Calculated properties

the gas-phase dissociative electron attachment e⁻ + CuFCl → CuCl⁻ + F / PBE0-D3(BJ)//ωB97X-D3(BJ) (remark: not checked against measurements) / thermochemical threshold at 0 K: 1.95 eV
the gas-phase dissociative electron attachment e⁻ + C3H6 → CH3CHCH + H⁻, parent molecule: propene / ωB97M-V//ωB97X-D3(BJ) (remark: not checked against measurements) / thermochemical threshold at 0 K: 3.98 eV
the gas-phase dissociative electron attachment e⁻ + PdCp(allyl) → PdCp + allyl⁻ / PBE0-D3(BJ)//ωB97X-D3(BJ) (remark: not checked against measurements; a structure keeps a stray imaginary mode) / thermochemical threshold at 0 K: 2.53 eV
neutral F loss channel in DEA to gaseous SnF4(AsH3) leaving SnF3(AsH3)⁻ as a loosely bound complex / r²SCAN-D4//ωB97X-D3(BJ) (remark: not checked against measurements) / thermochemical threshold at 0 K: 0.73 eV
gas-phase dissociative electron attachment e⁻ + GaMe2Br → GaMeBr + CH3⁻ / PBE0-D3(BJ)//ωB97X-D3(BJ) (remark: not checked against measurements) / thermochemical threshold at 0 K: 3.14 eV
gas-phase dissociative ionization e⁻ + GaH3(OMe2) → GaH2(OMe2)⁺ + H + 2 e⁻ / r²SCAN-D4//ωB97X-D3(BJ) (remark: not checked against measurements) / thermochemical threshold at 0 K: 9.02 eV
the gas-phase ion-pair formation e⁻ + WSF2 → WSF⁺ + F⁻ + e⁻ / r²SCAN-D4//ωB97X-D3(BJ) (remark: not checked against measurements) / thermochemical threshold at 0 K: 11.23 eV
the gas-phase ion-pair formation e⁻ + La(iPrCp)2 → La(iPrCp)⁺ (rearranged) + iPrCp⁻ + e⁻ / PBE0-D3(BJ)//ωB97X-D3(BJ) (remark: not checked against measurements) / thermochemical threshold at 0 K: 7.07 eV
reaction BH(OH2)(g) + e⁻ → BH⁻(g) + H2O(g) / ωB97M-V//ωB97X-D3(BJ) (remark: not checked against measurements; a structure keeps a stray imaginary mode; the neutral has a lower form) / thermochemical threshold at 0 K: 0.21 eV
gas-phase dissociative electron attachment e⁻ + InMe2(OPh) → InMe2⁻ + OPh / r²SCAN-D4//ωB97X-D3(BJ) (remark: not checked against measurements) / thermochemical threshold at 0 K: 1.54 eV
dissociative electron ionisation of an isolated NbBr molecule (products: Nb, Br⁺, 2 e⁻) / r²SCAN-D4//ωB97X-D3(BJ) (remark: not checked against measurements; includes a large, rough spin-orbit shift) / thermochemical threshold at 0 K: 15.73 eV
the gas-phase dissociative ionization e⁻ + ZrOBr2 → ZrOBr⁺ + Br + 2 e⁻ / B2GP-PLYP-D3(BJ)//ωB97X-D3(BJ) (remark: not checked against measurements) / thermochemical threshold at 0 K: 11.57 eV
gas-phase dissociative electron attachment e⁻ + ZnMe(NHMe) → Zn(NHMe) + CH3⁻ / ωB97M-V//ωB97X-D3(BJ) (remark: not checked against measurements) / thermochemical threshold at 0 K: 3.23 eV
gas-phase dissociative electron attachment e⁻ + TiCl(OEt) → Ti(OEt)⁻ + Cl / PBE0-D3(BJ)//ωB97X-D3(BJ) (remark: not checked against measurements) / thermochemical threshold at 0 K: 4.61 eV
gas-phase dissociative electron attachment e⁻ + AlMe2(SiCl3) → AlMe2⁻ + SiCl3 / CCSD(T)//ωB97X-D3(BJ) (remark: not checked against measurements) / thermochemical threshold at 0 K: 2.26 eV
formation of the HfCl2(O2CH)⁺/Cl⁻ ion pair in electron collisions with free HfCl3(O2CH) molecules / B2GP-PLYP-D3(BJ)//ωB97X-D3(BJ) (remark: not checked against measurements) / thermochemical threshold at 0 K: 8.35 eV
gas-phase electron-impact dissociative ionization InS + e⁻ → In⁺ + S + 2e⁻ / PBE0-D3(BJ)//ωB97X-D3(BJ) (remark: not checked against measurements) / thermochemical threshold at 0 K: 8.91 eV
OH⁻ formation from RuF3(OH) by gas-phase DEA with loss of neutral RuF3 / r²SCAN-D4//ωB97X-D3(BJ) (remark: not checked against measurements; a ground state's spin is unsure) / thermochemical threshold at 0 K: 1.52 eV
neutral loss of CF3 on electron ionization of gaseous Zn(CF3)2 (products: Zn(CF3)⁺ + CF3 + 2 e⁻) / ωB97M-V//ωB97X-D3(BJ) (remark: not checked against measurements) / thermochemical threshold at 0 K: 11.31 eV
gas-phase electron-impact dissociative ionization AlClI + e⁻ → I⁺ + AlCl + 2e⁻ / CCSD(T)//ωB97X-D3(BJ) (remark: not checked against measurements) / thermochemical threshold at 0 K: 11.74 eV
gas-phase dissociative electron attachment e⁻ + SnCl2(NEtMe) → SnCl2⁻ + NEtMe / PBE0-D3(BJ)//ωB97X-D3(BJ) (remark: not checked against measurements) / thermochemical threshold at 0 K: -0.56 eV
formation of the SnCl2(NSi2H6)⁺/Cl⁻ ion pair in electron collisions with free SnCl3(NSi2H6) molecules / r²SCAN-D4//ωB97X-D3(BJ) (remark: not checked against measurements) / thermochemical threshold at 0 K: 7.97 eV
gas-phase dissociative ionization e⁻ + InH3(NMe3) → InH3 + NMe3⁺ + 2 e⁻ / PBE0-D3(BJ)//ωB97X-D3(BJ) (remark: not checked against measurements) / thermochemical threshold at 0 K: 8.45 eV
gas-phase dissociative electron attachment e⁻ + SbMe2(NCO) → SbMe(NCO)⁻ + CH3 / B2GP-PLYP-D3(BJ)//ωB97X-D3(BJ) (remark: not checked against measurements) / thermochemical threshold at 0 K: 0.99 eV
gas-phase dissociative electron attachment e⁻ + AlH2(OSiMe3) → AlH(OSiMe3) + H⁻ / CCSD(T)//ωB97X-D3(BJ) (remark: not checked against measurements) / thermochemical threshold at 0 K: 2.87 eV
the gas-phase dissociative ionization e⁻ + CH3CF2CH3 → CH3CF2CH2 + H⁺ + 2 e⁻, parent molecule: 2,2-difluoropropane / PBE0-D3(BJ)//ωB97X-D3(BJ) / thermochemical threshold at 0 K: 17.93 eV
gas-phase dissociative electron attachment e⁻ + Mo(PMe3)2 → Mo(PMe3)⁻ + PMe3 / r²SCAN-D4//ωB97X-D3(BJ) (remark: not checked against measurements) / thermochemical threshold at 0 K: 0.67 eV
the gas-phase dissociative electron attachment e⁻ + BaF2 → BaF⁻ + F / CCSD(T)//ωB97X-D3(BJ) (remark: not checked against measurements) / thermochemical threshold at 0 K: 5.15 eV
gas-phase dissociative ionization e⁻ + AlCl3(SMe2) → AlCl3⁺ + Me2S + 2 e⁻ / ωB97M-V//ωB97X-D3(BJ) (remark: not checked against measurements) / thermochemical threshold at 0 K: 12.64 eV
the gas-phase dissociative electron attachment e⁻ + Ir(thd)(CO)2 → Ir(CO)2 + thd⁻, thd: 2,2,6,6-tetramethyl-3,5-heptanedionato / B2GP-PLYP-D3(BJ)//ωB97X-D3(BJ) (remark: not checked against measurements) / thermochemical threshold at 0 K: 2.03 eV
Br-loss channel forming SnI⁻ in DEA to gaseous SnBrI / r²SCAN-D4//ωB97X-D3(BJ) (remark: not checked against measurements) / thermochemical threshold at 0 K: 1.77 eV
the gas-phase dissociative electron attachment e⁻ + SiCl3(dmp) → SiCl2(dmp) + Cl⁻, dmp: 3-dimethylaminopropyl / ωB97M-V//ωB97X-D3(BJ) (remark: not checked against measurements) / thermochemical threshold at 0 K: 1.02 eV